InVO4 (I41/amd) by DFT (r2SCAN) -> D_calc 5.20 g/cm^3, E_hull (compound itself excluded from the hull) 61 meV atom⁻¹, cohesive energy Ec 5.29 eV atom⁻¹ [measured: InVO4 (phase not stated): density = 4.61 g/cm³ (crystalline phase)]
Ti6Zr3SbO20 (P1) by DFT (r2SCAN) -> D_calc 5.12 g/cm^3, E_hull (compound itself excluded from the hull) 20 meV atom⁻¹, cohesive energy Ec 6.73 eV atom⁻¹
Na2Ni3O7 (P63/m) by r²SCAN+U -> magnetization M 0.0 Bohr magnetons per atom
LuTi2N2 (Immm), (001) surface by DFT (PBEsol) -> γ_surf 2.0 J m-2
Ti3MnO8 (C2/m) by hybrid DFT (HSE06) (remark: the magnetic order is undecided) -> max. atomic moment 2.63 Bohr magnetons, saturation magnetization 0.24 T, energy of the lowest non-ferromagnetic order relative to the ferromagnetic state 0.0 meV per magnetic atom
Sn2Zr (P6_222), (11-21) face by RPBE -> adsorption energy of atomic nitrogen at the GGA-RPBE level -1.03 eV
KBa5Po(BO3)3 (Iba2) by hybrid DFT (HSE06) -> magnetization M 0.0 Bohr magnetons per atom
AlBe4CuO6 (R-3m), (11-20) face by r²SCAN+U -> γ_surf 1.5 J m-2
AlNiCo5W (P4/mmm) by DFT (r2SCAN) -> D_calc 10.21 g/cm^3, E_hull (compound itself excluded from the hull) 119 meV atom⁻¹, cohesive energy Ec 5.03 eV atom⁻¹, DOS at the Fermi level 0.50 per eV per atom
InMg2SbO6 (R3), elements: metals by DFT (r2SCAN) -> lowest formation energy of an AB + BA antisite defect pair 0.37 eV
Al6Au3CuPd6Ni2 (Cm), (001) face by PET-MAD, on structures that it relaxed and DFT didn't (remark: on the first side of (001), C next to Cu, H to Au and Cu) -> dissociative adsorption barrier of gas-phase CH4 (MLIP, on MLIP-relaxed structures) 1.13 eV, dissociation barrier of adsorbed CH4 (MLIP, on MLIP-relaxed structures) 1.31 eV, transition-state energy ETS for dissociative adsorption of CH4 (ML force field for both relaxation and energies) 1.13 eV, MLIP energy of adjacent coadsorbed CH4 fragments (MLIP-relaxed structures) 1.05 eV
AuLa3N (Cmcm) by DFT (PBEsol) -> shear modulus μ 18 GPa, E-modulus 50 GPa
V7CuBa16F48 (P-1) by r²SCAN+U -> D_calc 4.74 g/cm^3, E_hull (compound itself excluded from the hull) 70 meV atom⁻¹, DOS at the Fermi level 0.30 per eV per atom
Ge3W2MoO12 (C2/m) by r²SCAN+rVV10 -> D_calc 7.96 g/cm^3, E_hull (compound itself excluded from the hull) 30 meV atom⁻¹, cohesive energy Ec 5.85 eV atom⁻¹
In5Pt3 (I4/m) by DFT (r2SCAN) -> volume per atom 21 Å³ per atom
TiSi2O6 (C2) by the study of doping limits (r²SCAN, against HSE06's band edges) -> n-type doping limit below the CBM -0.33 eV
BiSb3Te6 (R3m) by r²SCAN+rVV10 -> volume per atom 34 Å³ per atom
ZrMgN2 (R3m) by DFT (r2SCAN) -> magnetization M 0.0 Bohr magnetons per atom
CdMgSrP2 (P2_1/c) by HSE06 with spin-orbit coupling -> Eg,dir − Eg (HSE06+SOC) 0.00 eV, decrease in the HSE06 bandgap on including SOC 0.01 eV
NiPtSi2 (Pmn21) by DFT (r2SCAN) -> shear modulus μ 83 GPa, E-modulus 217 GPa
V3Hf2N5 (C2/m), (010) face by DFT (r2SCAN) -> work function φ 2.6 eV
Ti19Ge2S36 (P-3m1) by DFT (r2SCAN) -> enthalpy of formation -1.5 eV atom⁻¹
ordered PbZr0.5Ti0.5O4 (P2/c) by r²SCAN+rVV10 -> B0 151 GPa
SnAl28C20 (R-3) by DFT (r2SCAN) -> magnetization M 0.0 Bohr magnetons per atom
Fe2Si (P-3m1) by DFT (r2SCAN) -> D_calc 7.33 g/cm^3, E_hull (compound itself excluded from the hull) 28 meV atom⁻¹, cohesive energy Ec 4.87 eV atom⁻¹, DOS at the Fermi level 0.27 per eV per atom [measured: Fe2Si (phase not stated): density = 7 g/cm³]
Sc4CsB6O2 (R-3m) by r²SCAN+rVV10 -> enthalpy of formation -1.5 eV atom⁻¹
BiSr2SbO6 (P2_1/c) by G0W0@r²SCAN -> calculated Eg^QP (G₀W₀) 3.68 eV
Te4S2O13 (Pm) by r²SCAN+D4 -> volume per atom 15 Å³ per atom
Ta2BaO6 (P4/mmm), (100) face by DFT (r2SCAN) -> ionization energy 5.6 eV
Ba3Hf2TaNbO12 (Cmmm) by hybrid DFT (HSE06) -> magnetization M 0.0 Bohr magnetons per atom
Zr2RbN3 (P-3m1) by DFT (r2SCAN) -> enthalpy of formation -1.5 eV atom⁻¹
BN (Fmm2) by r²SCAN+D4 -> exfoliation energy 20.4 meV/Å², exfoliation energy per unit area without the van der Waals term 6.1 meV/Å²